Calculations on orthorhombic TlAgHgTeSe (Pnma, no. 62) (no spin) with r²SCAN+rVV10 yield an incompressibility of 40 GPa.
Calculations on monoclinic MgCrO₂ (P2/c, no. 13) with r²SCAN+U yield an incompressibility of 149 GPa.
Calculations on hexagonal ScRuSn (P6̄2m, no. 189) with DFT (r2SCAN) yield an incompressibility of 133 GPa.
With r²SCAN+rVV10, we obtain for HgIBr (Pna21) an incompressibility of 12 GPa.
With DFT (r2SCAN), we obtain for KAgBi (P-6m2) an incompressibility of 28 GPa.
Calculations on orthorhombic HfTa₅SnSb (Pmm2, no. 25) with DFT (r2SCAN) yield an incompressibility of 179 GPa.
Calculations on tetragonal ZrGeTe (P4/nmm, no. 129) with DFT (r2SCAN) yield an incompressibility of 39 GPa.
Calculations on MnBe2P2 (I-42d) with r²SCAN+rVV10 yield an incompressibility of 83 GPa.
Calculations on Sc2CF2 (P63mc) with r²SCAN+rVV10 yield an incompressibility of 74 GPa.
With DFT (r2SCAN), we obtain for rhombohedral AuVS₂ (R3m, no. 160) an incompressibility of 76 GPa.
With r²SCAN+rVV10, we obtain for orthorhombic KBOS (Ima2, no. 46) an incompressibility of 19 GPa.
With DFT (r2SCAN), we obtain for ZrMnRh2 (Fm-3m) an incompressibility of 178 GPa.
Calculations on rhombohedral TiMoN₂ (R3̄m, no. 166) with DFT (PBE) yield an incompressibility of 307 GPa.
With DFT (r2SCAN), we obtain for trigonal Mn₆Sn₂B (P3̄m1, no. 164) an incompressibility of 75 GPa.
With DFT (r2SCAN), we obtain for tetragonal Gd₂Ni (I4/mcm, no. 140) an incompressibility of 58 GPa.
Calculations on hexagonal Ce₂GdSi₆ (P6/mmm, no. 191) with DFT (r2SCAN) yield an incompressibility of 89 GPa.